DFT results

UMn2P2 (I4/mmm); DFT-r2SCAN; relative volume expansion due to spin polarization 15.86 %; degree of lattice deformation between the magnetic and nonmagnetic structures 7.05 %
FeNiTi2 (No. 225); DFT-r2SCAN; relative volume expansion due to spin polarization 2.64 %; degree of lattice deformation between the magnetic and nonmagnetic structures 0.51 %
Co5Y (No. 65); DFT-r2SCAN; relative volume expansion due to spin polarization 8.22 %; degree of lattice deformation between the magnetic and nonmagnetic structures 1.90 %
Co4Fe4Ni4Y (No. 139); DFT-r2SCAN; relative volume expansion due to spin polarization 7.13 %; degree of lattice deformation between the magnetic and nonmagnetic structures 1.64 %
U2PN2 (P-3m1); DFT-r2SCAN; relative volume expansion due to spin polarization 3.34 %; degree of lattice deformation between the magnetic and nonmagnetic structures 0.66 %
AsMnNi (No. 62); DFT-r2SCAN; relative volume expansion due to spin polarization 16.44 %; degree of lattice deformation between the magnetic and nonmagnetic structures 4.45 %